Simulation summary

NbVAu<sub>2</sub> [P4/mmm, No. 123], +1.5% (110) biaxial strain by PET-OMat-S (machine-learned potential) (remark: without LO-TO splitting) => highest zone-center phonon 183 cm⁻¹